Computed values

## orthorhombic CdSr₂Sb₂ (Cmc2₁, No. 36)
PBEsol results
remark: without LO-TO splitting
ω_max(Γ): 154 1/cm

## D03 AlCu₃
AM05 results
DOS near E_F (about ±0.2 eV): 0.265 states/eV per atom
Fermi velocity averaged over the Fermi surface: 11.80 10⁵ m/s